Q: What does PET-MAD, harmonic, on a structure that the potential relaxed and DFT didn't give for orthorhombic ZrSi3 [Pmma, no. 51]?
A: The lowest zone-center optical phonon frequency (MLIP, imaginary shown as negative) is 13 cm⁻¹, the highest Γ-point phonon frequency without LO-TO splitting (machine-learning potential) is 544 cm⁻¹, the minimum phonon frequency over cell-doubling q-points with a machine-learned interatomic potential (negative values denote imaginary frequencies) is 6 cm⁻¹, the MLIP minimum phonon frequency ω_min (negative if imaginary, otherwise 0) is 0 cm⁻¹, the MLIP maximum phonon frequency is 544 cm⁻¹ and the ⟨ωph⟩ (ML potential) is 271 cm⁻¹.

Task: estimate the DFT (r2SCAN) result for Fe12ThO20 [F23].
Answer: density 4.25 g/cm³, E_compound − E_competing phases 177 meV atom⁻¹ and cohesive energy Ec 5.34 eV per atom

Q: What does r2SCAN+rVV10 give for Mn2Sc2S5 [C2/m]?
A: The site magnetic moment (max.) is 4.27 μB, the net magnetization is 0.00 T and the energy change from FM to the most stable non-FM ordering is -50 meV per magnetic atom.

Q: What does r2SCAN+rVV10 give for Mg3AgSb3 [P21/m]?
A: The volume is 25.7 Å³/atom.